DFT results

Task: estimate the LAK result for the (001) surface of Al4GeO8 (C2/m) (22.8 Å film) (remark: doubtful: it includes the strain energy of another functional's geometry).
Answer: surface energy 1.70 J/m^2

Task: estimate the LDA result for the (010) surface plane of MnCoP (Pnma, No. 62) (6.8 Å thick layer) (remark: doubtful: it includes the strain energy of another functional's geometry).
Answer: surface energy 2.96 J/m^2

Task: estimate the LDA result for the (100) surface plane of ordered Hf0.5Ti0.5O2 (I-4m2, No. 119) (3.9 Å thick layer).
Answer: surface energy 0.98 J/m^2

Task: estimate the revPBE result for the (11-20) surface plane of GaAl2P3 (P3m1, No. 156) (3.9 Å thick layer) (remark: doubtful: it includes the strain energy of another functional's geometry).
Answer: surface energy 0.62 J/m^2

Task: estimate the GGA-PBE result for the (0001) surface plane of NbW4 (R-3m, No. 166) (4.6 Å thick layer).
Answer: surface energy 3.28 J/m^2

Task: estimate the vdW-DF-cx result for the (11-20) surface plane of HfSiC2 (R3m, No. 160) (9.9 Å thick layer) (remark: doubtful: it includes the strain energy of another functional's geometry).
Answer: surface energy 1.67 J/m^2

Q: What does LDA give for the (001) surface plane of CuSe2 (Pa-3, No. 205) (9.1 Å thick layer)?
A: The surface energy is 0.39 J/m^2.

Task: estimate the GGA-PBEsol result for the (11-20) surface plane of PbAs2O6 (P-31m, No. 162) (7.5 Å thick layer) (remark: doubtful: it includes the strain energy of another functional's geometry).
Answer: surface energy 0.79 J/m^2

Q: What does GGA-PBE give for the (11-20) surface plane of Sr2F3Cl (R3m, No. 160) (8.3 Å thick layer)?
A: The surface energy is 0.42 J/m^2.

Task: estimate the GGA-PBEsol result for the (110) surface plane of Ti2HgSn (Pmmm, No. 47) (9.7 Å thick layer).
Answer: surface energy 1.24 J/m^2

Q: What does PET-OMat-S (machine-learned potential) give for the (110) surface of W3Mo2 (I4/mmm) (8.9 Å film)?
A: The surface energy is 3.03 J/m^2.

Task: estimate the GGA-PBE result for the (010) surface plane of marcasite-type OsP2 (Pnnm, No. 58) (5.9 Å thick layer) (remark: doubtful: it includes the strain energy of another functional's geometry).
Answer: surface energy 1.83 J/m^2

Q: What does GGA-PBE give for the (001) surface plane of BaSi (Cmcm, No. 63) (10.2 Å thick layer) (remark: doubtful: it includes the strain energy of another functional's geometry)?
A: The surface energy is 0.49 J/m^2.

Task: estimate the PET-MAD-S 1.6+D3(BJ) (machine-learned potential) result for the (001) surface plane of rocksalt CaS (14.1 Å thick layer).
Answer: surface energy 0.66 J/m^2

Task: estimate the GGA-PBEsol result for the (11-20) surface plane of ordered W0.5Mo0.5N (P3m1, No. 156) (8.7 Å thick layer).
Answer: surface energy 1.53 J/m^2

Task: estimate the PET-MAD-S 1.6 (machine-learned potential) result for the (110) surface plane of YPtSb (F-43m, No. 216) (13.8 Å thick layer).
Answer: surface energy 1.20 J/m^2

Task: estimate the CHGNet 0.3.0 (machine-learned potential) result for the (11-20) surface of GaAlPSb (P3m1) (4.1 Å film).
Answer: surface energy 0.35 J/m^2

Task: estimate the r²SCAN result for the (0001) surface of Lu (P63/mmc) (16.4 Å film) (remark: doubtful: it includes the strain energy of another functional's geometry).
Answer: surface energy 1.29 J/m^2

Q: What does GGA-PBEsol give for the (010) surface plane of AgCuS (Cmcm, No. 63) (10.1 Å thick layer)?
A: The surface energy is 0.42 J/m^2.

Q: What does GGA-PBE give for the (101) surface plane of rutile GeO2 (7.3 Å thick layer) (remark: doubtful: it includes the strain energy of another functional's geometry)?
A: The surface energy is 1.67 J/m^2.

Task: estimate the PET-OMAD-S (machine-learned potential) result for the (10-10) surface plane of wurtzite CdTe (P6_3mc, No. 186) (4.0 Å thick layer).
Answer: surface energy 0.22 J/m^2

Q: What does vdW-DF2 give for the (010) surface plane of C54 TiGe2 (Fddd, No. 70) (8.5 Å thick layer) (remark: doubtful: it includes the strain energy of another functional's geometry)?
A: The surface energy is 0.71 J/m^2.

Q: What does GGA-PBEsol give for the (0001) surface plane of corundum-type In2O3 (7.3 Å thick layer)?
A: The surface energy is 1.14 J/m^2.

Q: What does MACE-MPA-0+D3(BJ) (machine-learned potential) give for the (100) surface plane of ordered Sn0.5Si0.5O2 (P-42_1m, No. 113) (4.5 Å thick layer)?
A: The surface energy is 0.71 J/m^2.

Q: What does r2SCAN+rVV10 give for the (010) surface plane of WMo2 (Cmmm, No. 65) (13.2 Å thick layer) (remark: doubtful: it includes the strain energy of another functional's geometry)?
A: The surface energy is 3.61 J/m^2.

Q: What does GGA-PBE give for the (100) surface plane of BaSrHf2O6 (I-42m, No. 121) (11.6 Å thick layer) (remark: doubtful: it includes the strain energy of another functional's geometry)?
A: The surface energy is 1.17 J/m^2.

Q: What does PET-OMAD-S (machine-learned potential) give for the (100) surface of NbW2CN2 (C2) (6.1 Å film)?
A: The surface energy is 3.14 J/m^2.

Task: estimate the GGA-PBE result for the (11-20) surface of α-CTa2 (P-3m1) (4.6 Å film) (remark: doubtful: it includes the strain energy of another functional's geometry).
Answer: surface energy 3.38 J/m^2

Q: What does MACE-MPA-0 (machine-learned potential) give for the (100) surface plane of Ni2CuSn (Ama2, No. 40) (6.4 Å thick layer)?
A: The surface energy is 1.18 J/m^2.

Q: What does GGA-PBEsol give for the (001) surface plane of rocksalt TiN (4.2 Å thick layer)?
A: The surface energy is 1.58 J/m^2.

Task: estimate the PET-OMat-S (machine-learned potential) result for the (110) surface plane of chalcopyrite CuInS2 (7.9 Å thick layer).
Answer: surface energy 0.40 J/m^2

Q: What does LDA give for the (100) surface plane of Fe2CoNi (Imm2, No. 44) (3.7 Å thick layer) (remark: doubtful: it includes the strain energy of another functional's geometry)?
A: The surface energy is 3.15 J/m^2.